First-principles data

## Ag3AuSn (Cm)
PBEsol results
remark: doubtful
E_mix (ref. Ag4Sn and Au4Sn, both I4/m): -28.05 meV per atom